DFT results

| Compound | Symmetry | Case | Functional | Remark | Surface energy γ [J/m2] |
|---|---|---|---|---|---|
| Ba₂PrOsO₆(100) slab | C2/m | - | r²SCAN | - | 1.06 |
| BaPbHf₂O₆(010) slab | Imm2 | - | r²SCAN | - | 1.08 |
| BiOS(103) slab | I4/mmm | - | r2SCAN+rVV10 | - | 0.70 |
| RbSr₂BiO₅(001) slab | Immm | - | r2SCAN+rVV10 | - | 1.04 |
| Ba₂La₂MgZr₃O₁₂(110) slab | P1 | - | r²SCAN | - | 1.16 |
| La₃Ga₃Al₂SnO₁₄(11-21) slab | P321 | - | r²SCAN | perhaps lowered by a distortion | 1.30 |
| γ2-Mn5Al8 | R3m | (02-21) surface | r²SCAN | - | 1.53 |
| Sc2N | R-3m | (10-14) surface | r²SCAN | - | 1.31 |
| LiLa₄CuO₈(111) slab | Cmmm | - | r²SCAN | - | 1.13 |
| Mn5Ga2Si | I4/mmm | (100) surface | r²SCAN | - | 1.55 |
| SrCu₃As₂(20-1) slab | C2/m | - | r²SCAN | - | 0.66 |
| Ag₂CdSiTeSe₃(010) slab | Cm | - | r²SCAN | - | 0.38 |